r²SCAN run on ScPtAg (P21/m) finished: D(E) averaged from about 0.4 eV below to about 0.4 eV above E_F = 0.480 states/eV per atom
r2SCAN+D3(BJ)-ATM run on AuTi4AsN2 (P-6m2, #187) finished: D(E) averaged from about 0.2 eV below to about 0.2 eV above E_F = 0.421 states/eV per atom
GGA-PBEsol run on Sc2Se2Te (Immm, #71) finished: calculated band gap E_g = 0.38 eV
SCAN+rVV10 run on MgLa2Ge2 (P4/mbm), neutral La interstitial, 30-atom cell finished: D(E) averaged from about 0.4 eV below to about 0.4 eV above E_F = 0.411 states/eV per atom
HSE run on Ru6TaTi5 (Immm, #71), neutral tantalum-on-ruthenium antisite (Ta_Ru) (next to 2 Ta and 6 Ti), 24-atom cell (remark: doubtful: the average over energy may be far from the value at the Fermi level itself, and can even change the other way) finished: D(E) averaged from about 0.4 eV below to about 0.4 eV above E_F = 0.240 states/eV per atom
rVV10 run on SnHf2Se5Te (Cm, #8) finished: D(E) averaged from about 0.4 eV below to about 0.4 eV above E_F = 0.300 states/eV per atom
TASK run on rock-salt InN (Fm-3m), Fe substituting for In, 1 in 16 finished: net spin magnetisation per cell = 5 μB, highest spin magnetic moment among all atomic sites = 4.086 μB
HSE run on Sn6Ge5Si (P3m1), Al substituting for Ge (site 2 of 5), 1 in 15 finished: D(E) averaged from about 0.4 eV below to about 0.4 eV above E_F = 0.075 states/eV per atom
HSE run on Al4CoTi (Amm2, #38), neutral titanium monovacancy (V_Ti), 36-atom cell, from the pure elements (remark: doubtful: it includes the strain energy of another functional's geometry) finished: E_form = 1.67 eV
DFT-LDA run on ordered MnSi0.5Ge1.5 (Amm2, #38) (remark: not the ground state) finished: D(E) averaged from about 0.4 eV below to about 0.4 eV above E_F = 0.467 states/eV per atom, spin polarization near E_F = 53.01 %, highest spin magnetic moment among all atomic sites = 1.052 μB, magnetocrystalline anisotropy energy (positive for an easy axis) = 0.011 meV per atom, K_u = 0.143 MJ/m³, atomic orbital magnetic moment (most magnetic element) = 0.004 μB
r²SCAN run on PdSc(110) (Cmcm, #63), 9.4 Å film finished: surface energy σ = 1.51 J/m²
HSE run on Mo5Nb6Ge(001) (Immm, #71), 20.3 Å film finished: D(E) averaged from about 0.2 eV below to about 0.2 eV above E_F = 0.525 states/eV per atom
r²SCAN run on Sr4IrO6 (R-3c), Rh substituting for Ir, 1 in 4 finished: net spin magnetisation per cell = 4 μB, highest spin magnetic moment among all atomic sites = 0.705 μB
r2SCAN+D3(BJ) run on Sn3Cd2MgO6 (P1, #1), indium-for-cadmium substitution (In_Cd) (site 1 of 2), 1 in 4 finished: substitution energy E_sub = 0.72 eV
MS-B86bl run on tritin tetraoxide (P21/c, #14), tantalum-for-tin substitution (Ta_Sn) (3-fold site), 1 in 12 (remark: doubtful: it includes the strain energy of another functional's geometry) finished: substitution energy E_sub = 0.67 eV
TM run on Na2SiTeO6 (R3, #146), neutral silicon-on-tellurium antisite (Si_Te), 40-atom cell, from the pure elements (remark: doubtful: it includes the strain energy of another functional's geometry) finished: E_form = -0.87 eV
r²SCAN run on ordered AuBr0.5I0.5 (P42cm, #101), 2D sheet, 1 layer (remark: doubtful: it includes the strain energy of another functional's geometry) finished: E_form = -0.22 eV/atom
vdW-DF2 run on SbTe (P-3m1, #164), molybdenum-for-antimony substitution (Mo_Sb) (site 1 of 3), 1 in 18 (remark: doubtful: it includes the strain energy of another functional's geometry) finished: substitution energy E_sub = 0.80 eV
rMS-RPBEl run on Cr3WV2(100) (Cmmm, #65), 4.1 Å film finished: work function = 4.51 eV
BEEF-vdW run on AlIrSc2(110) (P4/mmm, #123), 9.3 Å film finished: surface energy σ = 1.48 J/m²
r²SCAN run on Mn4YLaSi4 (P4/mmm, #123), zinc-for-manganese substitution (Zn_Mn), 1 in 12 (remark: doubtful: the cells may be in different spin or electronic states, so their differences needn't come from the stated change) finished: substitution energy E_sub = -0.40 eV
HSE run on Ti2Hf5C7 (C2/m, #12), phosphorus-for-carbon substitution (P_C) (site 2 of 4), 1 in 21 finished: D(E) averaged from about 0.4 eV below to about 0.4 eV above E_F = 0.098 states/eV per atom
r2SCAN+SOC run on NbPbF6(110) (Fm-3m, #225), 9.4 Å film (remark: doubtful: this method may have relaxed the cell to another structure than the given one) finished: surface energy σ = 0.11 J/m²
r2SCAN+D3(BJ) run on Al4InZn3Sr2 (P-4m2, #115) finished: D(E) averaged from about 0.4 eV below to about 0.4 eV above E_F = 0.298 states/eV per atom